{"formula": "Mn2Ag2AlS6", "case": "(010) film, about 10 Å thick (on the ordered crystal's own axes), with Se for the outermost S", "xc": "PBEsol", "largest spin moment on one atom [μB]": 2.488}
{"formula": "zinc titanium oxide Zn2Ti3O8", "sg": "No. 12", "case": "neutral point defect v_Ti (site 1 of 2), 26-atom simulation cell", "xc": "r2SCAN+D3(BJ)", "net spin moment of the cell [μB]": 4, "largest spin moment on one atom [μB]": 0.597}
{"formula": "c-elemental silicon", "case": "point defect Ru_Si, on 1 of 54 sublattice sites", "xc": "r2SCAN", "lattice constant a [Å]": 5.442, "mean distance from the doped site to its 4 nearest neighbours [Å]": 2.321, "change in volume per atom [%]": -0.205}
{"formula": "AcHO2(1 0 0) surface", "sg": "No. 4", "case": "thickness t = 8.5 Å", "xc": "HISS", "ionization potential [eV]": 5.79}
{"formula": "BaCaCu2Si2", "sg": "P-3m1", "xc": "PBEsol", "lattice constant a [Å]": 4.091, "lattice constant c [Å]": 9.071}
{"formula": "kaolinite H4Al2Si2O9", "case": "2D sheet, 1-layer-thick film", "xc": "rev-vdW-DF2", "remark": "doubtful", "electron affinity [eV]": 4.44}
{"formula": "cadmium zinc oxide CdZn2O3", "sg": "No. 4", "case": "neutral point defect v_Zn (site 1 of 2), pure-element reservoirs, 24-atom supercell", "xc": "r2SCAN", "defect formation energy [eV]": 6.04}
{"formula": "niobium cobalt germanide Nb2Co3Ge", "sg": "No. 194", "xc": "PBEsol", "energy of formation [eV per atom]": -0.39}
{"formula": "pentavanadium octasulfide", "sg": "No. 12", "case": "point defect Ta_V (site 2 of 3), on 1 of 10 sublattice sites", "xc": "SevenNet-0 (machine-learned potential)", "substitution energy [eV]": -0.47}
{"formula": "BaPtBi3 intermetallic", "sg": "No. 1", "xc": "HSE06", "density of states within about 0.4 eV of the Fermi level [states/eV per atom]": 0.408}
{"formula": "AgTeCl2F4", "sg": "No. 139", "xc": "PET-MAD-S 1.6 (machine-learned potential)", "remark": "doubtful: the cell and its end members may not have kept one structure", "energy of mixing from AgTeF6 and AgTeCl6 in the Fm-3m structure [meV/atom]": -12.13}
{"formula": "Hf2ZrTiS8", "sg": "P1", "case": "As substituting for S (site 8 of 8), 1 in 16", "xc": "BEEF-vdW", "remark": "doubtful: it includes the strain energy of another functional's geometry", "substitution energy [eV]": 2.72}
{"formula": "scandium titanium silicide ScTiSi", "sg": "No. 129", "case": "(0 0 1) surface, thickness t = 7.2 Å", "xc": "optPBE-vdW", "work function [eV]": 3.32}
{"formula": "ordered Ba0.25Sr0.75O", "sg": "No. 38", "xc": "WC", "remark": "doubtful: it includes the strain energy of another functional's geometry", "energy of formation [eV per atom]": -2.60}
{"formula": "Hf2NbAl intermetallic", "sg": "No. 123", "case": "neutral point defect v_Al, 32-atom simulation cell", "xc": "HSE06", "density of states within about 0.4 eV of the Fermi level [states/eV per atom]": 0.737}
{"formula": "Mg3IrCu", "sg": "Cmcm", "case": "(100) surface, 6.7 Å film", "xc": "PBEsol", "calculated band gap [eV]": 0.00}